compound, space group, case, functional, remark, surface energy [J/m²]
(112̄0)-oriented rhombohedral NaSn₂As₂ surface, R3̄m, thickness t = 6.1 Å, DFT (PBEsol), doubtful: it includes the strain energy of another functional's geometry, 0.65
LaCu2, P6/mmm, "(10-11) surface, 7.9 Å film", DFT (PBEsol), -, 1.04
(110)-oriented tetragonal ordered Ge₀.₅Si₀.₅O₂ surface, I4₁md, thickness t = 4.3 Å, DFT (PBEsol), -, 1.05
(112̄0)-oriented 2H delafossite copper indium oxide surface, -, thickness t = 8.4 Å, PBEsol+D3, doubtful: it includes the strain energy of another functional's geometry, 1.28
(101)-oriented tetragonal RbFe₂As₂ surface, I4/mmm, thickness t = 10.7 Å, MACE-MPA-0 (machine-learned potential), -, 0.73
(110)-oriented tetragonal Ti₂PtAu surface, P4/mmm, thickness t = 6.0 Å, DFT (PBEsol), -, 1.89
(112̄0)-oriented rhombohedral ordered Sn₀.₂Ge₀.₈S₀.₂Te₀.₈ surface, R3m, thickness t = 8.4 Å, SCAN, doubtful: it includes the strain energy of another functional's geometry, 0.30
VMoN2, P63/mmc, "(11-20) surface, 6.9 Å film", MACE-MPA-0 (machine-learned potential), -, 1.90
AlPO4, P21, "(001) surface, 13.5 Å film", MACE-MPA-0 (machine-learned potential), -, 0.98
(001)-oriented orthorhombic WMo₂Si₆ surface, C222, thickness t = 13.2 Å, PET-MAD-S 1.6 (machine-learned potential), -, 1.76
(112̄0)-oriented trigonal ordered In₀.₅Ga₀.₅P surface, P3m1, thickness t = 10.0 Å, WC, doubtful: it includes the strain energy of another functional's geometry, 0.62
(112̄0)-oriented CuPt-type GaAs₀.₅Sb₀.₅ surface, -, thickness t = 6.2 Å, DFT (PBEsol), -, 0.60